DFT results

| compound | system | theory | remark | Ir-O bond distance [Å] | minimum Ir–Ir bond length [Å] | largest bonded Ir–Ir distance [Å] | substrate–adsorbate bond distance d(Ir–Ru) [Å] |
|---|---|---|---|---|---|---|---|
| Ir(111) with a quarter monolayer of O adsorbed at fcc hollows in a (2×2) pattern | surface Ir atom (bonded to O and 9 Ir, and to Ru of the adsorbate; 1.1 Å below the adsorbate-free surface's top heavy atom; one of 3 alike) beside the adsorbed product of the step RuCp2 → Ru(C5H5)* + C5H5*, areal coverage of 0.98 per square nanometer | r2SCAN+rVV10 | the product may have lower forms | 2.04 | 2.64 | 2.82 | 2.64 |